Computed values

| Crystal | Symmetry | System | Method | Remark | Engineering strain corresponding to the ideal tensile strength [%] |
|---|---|---|---|---|---|
| indium arsenide | F-43m, #216 | tensile axis ∥ [221], all other σ_ij = 0 | RPBE | not checked against measurements | 17.5 |